First-principles data

Within DFT-LDA, a two-dimensional crystal of HfZrS₃Se (C2/m) (number of layers: 3) is found to have an ionization energy of 6.2 eV.